DFT results

P-doped CdTe (F-43m, 4.5×10²⁰ cm⁻³, 3.12% of Te sites substituted), neutral dopants in a periodic supercell, lattice constants fixed at the undoped r2SCAN+rVV10 values, without SOC by r2SCAN (remark: the same calculation in HSE06 missed its lab check) => calculated carrier-induced bandgap shift at matched hole density (undoped host, uniform neutralising background) 0.014 eV, optical gap widening in a charged cell of the undoped host with as many holes and a uniform negative background 0.261 eV, optical mass of the pristine host at the same hole density with compensating jellium 0.617 m_e, unscreened plasma energy Ep of the host crystal with the same hole density compensated by jellium instead of dopant ions 1.00 eV
Sb-doped ZnTe (F-43m, 2.8×10²⁰ cm⁻³, 1.56% of Te sites substituted), neutral dopants in a periodic supercell, lattice constants fixed at the undoped r2SCAN+rVV10 values, without SOC by r2SCAN (remark: the same calculation in HSE06 missed its lab check) => calculated carrier-induced bandgap shift at matched hole density (undoped host, uniform neutralising background) 0.005 eV, optical gap widening in a charged cell of the undoped host with as many holes and a uniform negative background 0.203 eV, optical mass of the pristine host at the same hole density with compensating jellium 0.510 m_e, unscreened plasma energy Ep of the host crystal with the same hole density compensated by jellium instead of dopant ions 0.867 eV
V-doped SiGe (F-43m, 7.3×10²⁰ cm⁻³, 3.12% of Si sites substituted), periodically doped ordered alloy, neutral impurities, r2SCAN cell parameters from before doping, excluding SOC by r2SCAN (remark: the same calculation in HSE06 missed its lab check) => calculated carrier-induced bandgap shift at matched hole density (undoped host, uniform neutralising background) 0.016 eV, optical mass of the pristine host at the same hole density with compensating jellium 0.318 m_e, unscreened plasma energy Ep of the host crystal with the same hole density compensated by jellium instead of dopant ions 1.78 eV
GaAs (F-43m) with a substitutional tin concentration of 1.4×10²¹ cm⁻³ (6.25% of the arsenic sublattice), neutral dopants arranged periodically, fixed undoped r2SCAN cell, without spin-orbit interaction by LAK on r²SCAN geometries (remark: the same calculation in HSE06 missed its lab check) => calculated carrier-induced bandgap shift at matched hole density (undoped host, uniform neutralising background) 0.001 eV, optical gap widening in a charged cell of the undoped host with as many holes and a uniform negative background 0.626 eV, optical mass of the pristine host at the same hole density with compensating jellium 0.456 m_e, unscreened plasma energy Ep of the host crystal with the same hole density compensated by jellium instead of dopant ions 2.04 eV
Hg-doped InAs (F-43m, 5.6×10²⁰ cm⁻³, 3.12% of In sites substituted), neutral dopants in a periodic supercell, lattice constants fixed at the undoped r2SCAN+rVV10 values, without SOC by HSE06 on r²SCAN geometries (remark: this method missed its lab check) => calculated carrier-induced bandgap shift at matched hole density (undoped host, uniform neutralising background) -0.008 eV, optical gap widening in a charged cell of the undoped host with as many holes and a uniform negative background 0.382 eV, optical mass of the pristine host at the same hole density with compensating jellium 0.449 m_e, unscreened plasma energy Ep of the host crystal with the same hole density compensated by jellium instead of dopant ions 1.31 eV
BAs (F-43m) with a substitutional selenium concentration of 2.3×10²¹ cm⁻³ (6.25% of the arsenic sublattice), neutral dopants arranged periodically, fixed undoped r2SCAN cell, without spin-orbit interaction by TASK on r²SCAN geometries (remark: the same calculation in HSE06 missed its lab check) => calculated electron-induced band gap change in the pristine host (jellium model, equal carrier density) -0.039 eV, m*e,opt of the undoped host at matched carrier density with jellium compensation 0.386 m_e, unscreened plasma energy ħω_p of the undoped host at the same electron density in jellium 2.85 eV
MgZnO2 (Pmc2₁) with Ga replacing 3.12% of the Zn atoms, a dopant density of 6.6×10²⁰ cm⁻³, periodically doped ordered alloy, neutral impurities, r2SCAN cell parameters from before doping, excluding SOC by r2SCAN (remark: the same calculation in HSE06 missed its lab check) => calculated electron-induced band gap change in the pristine host (jellium model, equal carrier density) -0.014 eV, optical bandgap increase of the undoped host with as many excess electrons in a homogeneous neutralizing background 0.747 eV, m*e,opt of the undoped host at matched carrier density with jellium compensation 0.438 m_e, unscreened plasma energy ħω_p of the undoped host at the same electron density in jellium 1.44 eV
AlP (F-43m) with Mg on 1.56% of the Al sites (3.8×10²⁰ cm⁻³), periodic array of neutral dopants, at the undoped r2SCAN lattice, no spin-orbit coupling by LAK on r²SCAN geometries (remark: the same calculation in HSE06 missed its lab check) => calculated carrier-induced bandgap shift at matched hole density (undoped host, uniform neutralising background) 0.013 eV, optical mass of the pristine host at the same hole density with compensating jellium 0.661 m_e, unscreened plasma energy Ep of the host crystal with the same hole density compensated by jellium instead of dopant ions 0.890 eV